DFT results

[PBE+D3(BJ)] MoSSe in P-6m2, +6.75% shear strain between [11-20] and [1-100]: calculated E_g^dir = 0.827 eV
[HSE06@PBE] GaN, -0.5% isotropic strain within the (0001) plane: calculated E_g^dir = 3.244 eV [experiment: unstrained GaN (P63mc): band gap = 3.4 eV (bulk)]
[B3LYP] PbTiO₂S in P4/mmm, no. 123: calculated E_g^dir = 1.252 eV
[HSE06@PBE] Sb₂S₃, two-dimensional crystal, ε_biax = +2.25% in plane: calculated E_g^dir = 1.842 eV
[HSE06 hybrid DFT] ScGe2SbTe5 in P3m1, -2% biaxial strain in the (0001) plane: calculated E_g^dir = 0.643 eV
[HSE03] BaBeS₂ in P3m1, no. 156: calculated E_g^dir = 2.776 eV
[GGA-PBE] ScAl₂BN₄ in Pm, no. 6: calculated E_g^dir = 3.239 eV
[DFT-LDA] KLaHf₂O₆ in Amm2, no. 38: calculated E_g^dir = 3.682 eV
[HSE06 hybrid DFT] MgZn3Se4 in P3m1, on the lattice of MgZn3S4: calculated E_g^dir = 3.321 eV
[r2SCAN meta-GGA] ScAlN₂ in R3̄m, no. 166, +1.2% isotropic strain within the (101̄0) plane: calculated E_g^dir = 1.895 eV
[GGA-PBE] LaLuAl₂O₆ in P4/mmm, no. 123, external pressure of 4 GPa: calculated E_g^dir = 3.445 eV
[GW (G0W0 from PBE)] ScInN₂ in P3m1, no. 156, +3.6% isotropic strain within the (0001) plane: calculated E_g^dir = 1.546 eV
[HSE06@PBE] AgBiF₄ in R3̄m, no. 166, keeping the NaBiF₄ lattice: calculated E_g^dir = 4.212 eV
[GW (G0W0 from PBE)] YSc₂InN₄ in I4̄m2, no. 119, +1.5% isotropic strain within the (001) plane: calculated E_g^dir = 1.559 eV
[HSE06 hybrid DFT] Al5InN6 in P31m, -1.5% biaxial strain in the (0001) plane: calculated E_g^dir = 4.265 eV
[GGA-PBEsol] ZnZrSb2 in R3m, on the lattice of ZnTiSb2: calculated E_g^dir = 0.887 eV
[rev-vdW-DF2] Sc₄Ga₃BN₈ in Pm, no. 6, keeping the In₄Ga₃BN₈ lattice: calculated E_g^dir = 1.801 eV
[PBEsol0] WZ GaAs, -2.4% isotropic strain within the (0001) plane: calculated E_g^dir = 1.828 eV [experiment: unstrained GaAs (F-43m): band gap = 1.42 eV (300 K, bulk)]
[GW (G0W0 from PBE)] CrO₃ in Ama2, no. 40 (remark: doubtful: the step to a band edge, which was taken from another method's bands, may not hold here): calculated E_g^dir = 4.065 eV [experiment: optical gap = 2.0 eV (crystalline)]
[HSE06@PBE] HfZrS4 in C2/m: calculated E_g^dir = 1.676 eV
[optB88-vdW] Sc2AlGaO6 in Cm, +2.4% biaxial strain in the (010) plane: calculated E_g^dir = 2.583 eV
[PBE0@PBE] GeZrO₄ in Cmmm, no. 65, under uniaxial strain of -1% in the [010] direction: calculated E_g^dir = 3.974 eV
[DFT-LDA] Al6Sb5As in Pm, -3% uniaxial strain along [100]: calculated E_g^dir = 0.513 eV
[GGA-PBE] Ga₅P₂As₂Sb in I4̄m2, no. 119: calculated E_g^dir = 0.238 eV